Q: What does r²SCAN+rVV10 give for a loss peak (mostly the O-H stretch of OH bonded to two Al; the lower in wavenumber of 2 such) in the infrared difference spectrum (after less before, reacting groups only, field normal to the surface, 20 cm-1 line width) of the step O-H* + Hf(OMe)4 → O-Hf(OMe)3* + MeOH on hydroxylated α-Al2O3(0001), with 15.3 bridging OH per nm² (1.4 nm² cell) (remark: not checked against measurements; the product may have lower forms)?
A: The IR band strength lost per cell, taken as that of one line with the same peak amplitude is 16 km/mol.

Q: What does transition-state theory on HSE06-D3(BJ)//r²SCAN+rVV10 give for the reaction Ge2H6 → GeH3* + GeH3* (opening one of the surface's Si-Ge bonds) on H-covered Si0.5Ge0.5(100)-(2×1) in which both atoms of every dimer carry one H each (1.22 nm² cell, gas at 10 Pa) (remark: r2SCAN+rVV10 missed its lab check on sticking probabilities; a lower path may exist; one random arrangement of the alloy; with estimated vibrations)?
A: The log10 of the first-order rate constant for reaction of the adsorbed species, in s⁻¹, at 250 °C is -11.7.

Task: estimate the ωB97M(2)//PBE0-D3(BJ) result for the gas-phase reaction SiCl3(NHEt) → SiCl3 + NHEt (remark: not checked against measurements).
Answer: bond dissociation enthalpy, ΔH_298 442.8 kJ/mol

Q: What does DD-PBE0 on HSE06 geometries give for a Cl dopant on a C site next to a C vacancy in 4H-CSi (4H polytype, charge +2, spin 1/2, on the quasi-cubic site of C and the quasi-cubic site of C, about C1 symmetry)?
A: The spin population summed over all C atoms is 0.35 electrons, the spin population summed over all Cl atoms is 0.00 electrons and the spin population summed over all Si atoms is 0.65 electrons.

Q: What does HSE06 ΔSCF on r²SCAN geometries give for an In atom (neighbours O at 2.05, 2.12, 2.13, 2.15 and 2.35 Å; nearest metal In at 3.10 Å; 2.44 Å from the defect) at interstitial H (charge +1; as a hydroxyl; nearest metals In at 2.4 Å, In at 2.8 Å, Zn at 2.8 Å, In at 2.8 Å and In at 2.9 Å) in amorphous indium gallium zinc oxide with an atomic ratio of In:Ga:Zn = 3:1:1 (remark: not checked against measurements; a learned potential made the glass; without the cell's charged background, about 0.2 eV higher per unit of positive charge)?
A: The core-electron binding energy shift ΔCEBE of In 3d from the In mean in the defect-free film is 0.28 eV.

Q: What does ωB97M-V//r²SCAN+rVV10 give for trisilylamine adsorbed on bare amorphous InGaZnO4 (coverage 0.86 per nm², intact) (remark: not checked against measurements; one small patch, and a learned potential made the glass; at best metastable, as a reacted form is lower in r2SCAN+rVV10)?
A: The E_ads (negative for stable adsorption) is -1.91 eV.

Q: What does HSE06 give for a C dopant on an O site next to a Ga dopant on a Si site in alpha-quartz O2Si (P3221) (charge -1, spin 1, about C1 symmetry, nucleus: O with 2 Si at 1.61 to 1.62 Å, 3.1 Å from the atom with the most spin)?
A: The p-orbital spin population in the atom's PAW sphere is 0.011 electrons.

Q: What does optB88-vdW//rev-vdW-DF2 give for single-atom H adsorbate on the Rh(211) facet (remark: the same calculation in rev-vdW-DF2 missed its lab check)?
A: The formation energy referenced to gas-phase H2 is -0.52 eV.

Task: estimate the r²SCAN with HSE06 band edges result for a W interstitial defect in bixbyite In2O3 (remark: a lower state may be missing; spin-orbit coupling matters here, and is left out; less sure for a partly filled d or f shell; an unsure finite-size correction; the host's gap may be too narrow).
Answer: (4+/5+) CTL above the VBM 1.56 eV and (4+/5+) CTL below the CBM 1.04 eV

Task: estimate the LC-ωPBE-D3(BJ)/SMD//B3LYP-D4 result for the aqueous SiF3-SnH3 + HF reaction (Si–Sn cleavage, SiGeSn cluster model) (3 further explicit waters, etchant at 1 mol/L, associative path) (remark: this method missed its lab check).
Answer: ΔG(separated reactants → reactant complex) at 25 °C 30.9 kJ/mol, Gibbs free energy of the first transition state (Si-F bond formation and 2 H transfers) relative to the separated reactants at 25 °C 36.0 kJ/mol, ΔG(INT1, adduct) at 25 °C relative to separated reactants 5.2 kJ/mol, ΔG(isolated reactants → transition state 2) for cleavage of the Si–Sn bond at 25 °C 81.8 kJ/mol, G(INT2) − G(separated reactants) at 25 °C (bond broken, new group on the center) 77.9 kJ/mol and free energy of the third intermediate, with the bond cleaved and a new group attached to the centre, with respect to the isolated reactants at 25 °C 68.4 kJ/mol

Task: estimate the r2SCAN result for a free-standing 2.96 nm thick (110) film of Al (Fm-3m) (21 atomic layers).
Answer: DOS at EF 0.421 states/(eV atom)

Task: estimate the r2SCAN result for a Ga atom (bonded to 5 O; 2.70 Å from the defect) at interstitial H (charge -1; as a hydroxyl; nearest metals Zn at 2.3 Å, Zn at 2.4 Å, Ga at 2.7 Å, Zn at 2.7 Å and Ga at 2.7 Å) in amorphous In-Ga-Zn oxide (In:Ga:Zn = 2:2:1) (remark: such values missed their lab check; a learned potential made the glass; the structure isn't a minimum in HSE06; metals trap two of the electrons, and in HSE06 such forms are almost never as stable as charge +1; the sign means little, as η is near 1).
Answer: C_Q(⁷¹Ga) -20.9 MHz and ηQ 0.93

Q: What does HISS give for a Li dopant on a Ga site next to a H interstitial defect in wurtzite GaN (net spin 1 μB at charge 0 and 0 μB at charge -1)?
A: The mass-weighted structural difference ΔQ = (Σ mi ΔR_i²)^½ between charge states 0 and -1 is 1.95 amu^½ Å and the peak atomic displacement for the 0/-1 charge-state pair is 0.15 angstrom.

Task: estimate the r²SCAN + one-dimensional multiphonon theory with HSE06 coupling result for a F interstitial defect next to a H interstitial defect in monoclinic HfO2 (net spin 1 μB at charge -1 and 0 μB at charge -2, in a metastable form at charge -1) (remark: one charge is never the lowest (negative U); the pair isn't bound at some charges; from an extrapolated curve; depends on where the coupling is taken; such values missed their lab check badly, and real capture can be far faster).
Answer: electron capture cross-section σn at 300 K via direct multiphonon emission, defect charge q = -1 before capture 4.1e-19 cm²

Q: What does HSE06 on r²SCAN geometries give for an In atom (neighbours O at 2.10, 2.12, 2.13 and 2.20 Å; nearest metal Ga at 3.13 Å; 2.39 Å from the defect) at an O vacancy (charge +1; the missing O was bonded to 2 In and 1 Ga; nearest metals Ga at 2.0 Å, In at 2.3 Å, In at 2.4 Å, Ga at 2.9 Å and In at 3.5 Å) in non-crystalline In-Ga oxide of metal composition In:Ga = 3:1 (remark: a learned potential made the glass; it may ionize in a larger cell; this form is never the stable one in HSE06)?
A: The s-orbital spin population in the atom's PAW sphere is 0.019 electrons, the p-orbital spin population in the atom's PAW sphere is 0.007 electrons and the nd↑ − nd↓ in the atom's PAW sphere is 0.003 electrons.

Task: estimate the ωB97M-V/C-PCM//B3LYP-D4 result for the reaction of H3O⁺(aq) with the SiCN model cluster Si(NH2)3-N(CH3)SiH3 that hydrolyzes the Si–N bond (3 further explicit waters, etchant at 1 mol/L, a second alternative to the lowest path found, associative path) (remark: this method missed its lab check; ωB97M-V's Si-N barriers are far below those from measured etch rates).
Answer: Gibbs energy of activation at 25 °C taken as the largest increase from the reactants or any preceding minimum 80.6 kJ/mol

Task: estimate the ωB97M-V//ωB97X-D3(BJ) result for the gas-phase dissociation WO2(OiPr)2⁻ → WO(OiPr)2⁻ + O (remark: not checked against measurements).
Answer: fragmentation energy at 0 K 7.27 eV

Q: What does r2SCAN give for NiAl (Pm-3m) (under a constant hydrostatic pressure of 4 GPa, in tension along [100], other stresses relaxed, stress and strain counted from the hydrostatic state) (remark: past the first instability in r2SCAN)?
A: The transverse strain along [010] at 70% tensile strain is -12.3 %.

Q: What does PBE0-D3(BJ) give for the gas-phase reaction SiCl3(NHtBu) → SiCl3(NH2) + Me2C=CH2 (remark: not checked against measurements)?
A: The ΔH_rxn at 298 K is 73.5 kJ/mol and the entropy of reaction at 298 K and 1 bar is 190 J/(mol K).

Task: estimate the ωB97M-V//r²SCAN+rVV10 result for BCl3 adsorbed on Si(111), with one H on each top Si atom (coverage 0.87 per nm², intact) (remark: not checked against measurements).
Answer: E_ads (negative for stable adsorption) -0.31 eV

Task: estimate the r²SCAN+rVV10 result for one adsorbed Rh atom on an Cu(110) substrate.
Answer: nearest-neighbor Cu distance at the lowest-energy site 2.43 angstrom, vertical distance above the outermost atom of the clean surface, at the minimum-energy site 1.18 angstrom, Bader charge in the most favourable adsorption site -0.33 e and absolute Hirshfeld spin moment of the adatom at its most stable site 0.00 μB

Task: estimate the harmonic transition-state theory on optB88-vdW//rev-vdW-DF2 result for the reaction W(C2H5)F2* → WF2* + C2H5* on W(110) (remark: the same calculation in rev-vdW-DF2 missed its lab check on barriers).
Answer: log10(k1/s⁻¹), forward step, T = 200 °C 7.4, log10(k1/s⁻¹), forward step, T = 300 °C 8.4, log10(k1/s⁻¹), forward step, T = 400 °C 9.0 and common logarithm of the rate constant of the back reaction in s⁻¹ per site, at 300 °C and unit coverages 6.2

Q: What does LAK on r²SCAN geometries give for a Zn atom (bonded to 4 O; 3.79 Å from the defect) at interstitial H (charge -1; as H on metal; nearest metals Zn at 1.7 Å, In at 1.9 Å, Zn at 2.5 Å, Zn at 3.2 Å and In at 3.3 Å) in amorphous In-Zn oxide (In:Zn = 1:1) (remark: such values missed their lab check; a learned potential made the glass; usually not the lowest form at this charge)?
A: The electric quadrupole interaction constant C_Q(⁶⁷Zn) is -21.9 MHz.

Task: estimate the r²SCAN+rVV10//rev-vdW-DF2 result for Al(CH3)2Br adsorbed on the Al-terminated Al3Ta(110) surface (remark: the same calculation in rev-vdW-DF2 missed its lab check).
Answer: adsorption energy (negative values indicate binding) -1.73 eV and formation energy referenced to solid Al and gas-phase HBr, CH4 and H2 -1.51 eV

Task: estimate the ωB97M-V/C-PCM//B3LYP-D4 result for Si-O bond cleavage in Si(OH)3-OB(OH)2 (a borosilicate glass cluster model) by F⁻ in aqueous solution (3 further explicit waters, etchant at 1 mol/L, associative path) (remark: this method missed its lab check).
Answer: Gibbs energy of activation at 25 °C taken as the largest increase from the reactants or any preceding minimum 41.2 kJ/mol and decadic logarithm of the Eyring–Polanyi rate per bond in s⁻¹ at 25 °C with etchant at 1 mol dm⁻³ 5.6

Task: estimate the RPBE result for the asymmetric 52.2° grain boundary (5 -11 3)/(-5 -9 7) (Σ31) in L12 Al3Sc (remark: not checked against measurements).
Answer: grain boundary energy 0.88 J m-2

Q: What does r²SCAN+rVV10//rev-vdW-DF2 give for the dissociation of adsorbed cyclo[CH(SiCl3)CHCHCHCH] into adsorbed Cp and SiCl3 on the Si-terminated (10-11) surface of hexagonal MoSi2 (remark: not checked against measurements)?
A: The energy of reaction with all species adsorbed separately is 0.35 eV.

Q: What does r2SCAN give for a H interstitial defect in N2OSi2 (Cmc21) (net spin 1 μB at charge 0 and 0 μB at charge -1) (remark: one charge is never the lowest (negative U); such energies were too low in their lab check)?
A: The vertical luminescence energy for conduction-band electron capture, initial defect charge 0 is 0.62 eV, the vertical photoionisation energy for electron release from charge state -1 is 5.10 eV, the vertical photoluminescence energy for hole capture at charge -1 is 0.53 eV and the E_opt (vertical), hole photoionization to the valence band from charge 0 is 5.01 eV.

Q: What does rev-vdW-DF2 give for the band of the antisymmetric Zn-F stretch of F bonded to three Zn (mixed with the skeletal bend at Zn bonded to four F and O; skeletal bend at Zn bonded to two F and two O; 12 modes per cell) on fluorinated wurtzite ZnO(10-10), with 11.9 F per nm² (1.3 nm² cell) (remark: such values missed their lab check in r2SCAN+rVV10; less sure, as it couples to atoms that were held)?
A: The mean harmonic wavenumber weighted by IR intensity is 358 cm⁻¹.

Task: estimate the ωB97M-V//ωB97X-D3(BJ) result for gaseous In(vinyl)3 (name: trivinylindium) (remark: not checked against measurements).
Answer: IP_vert 9.27 eV, adiabatic ionization energy 8.27 eV, vertical electron affinity (VEA) 0.04 eV, electron affinity (adiabatic) 0.52 eV and anion VDE 1.25 eV

Task: estimate the PBEsol on r²SCAN+rVV10 geometries result for SrZrO3 in its perovskite form ((001) film at +1% biaxial strain, space group Pnma, pseudocubic axes a ≤ b) (remark: this method missed its lab check).
Answer: ε∞ along a 4.68, clamped-ion permittivity along the b axis 4.68 and high-frequency dielectric constant along c 4.64

Q: What does r²SCAN+rVV10 give for the ligand transfer O* + NbF5 → O-NbF4* + F*, which hands F to a top Cu atom (originally bonded to 1 O) on bare Cu2O(111) (1.24 nm² cell)?
A: The F-Cu separation at the saddle point (bond formed in the reaction) is 1.79 angstrom, the Nb-O separation at the saddle point (bond formed in the reaction) is 1.80 angstrom, the Nb-F separation at the saddle point (bond broken in the reaction) is 2.93 angstrom and the lower-bound estimate of the imaginary harmonic frequency at the transition state is 33 cm⁻¹.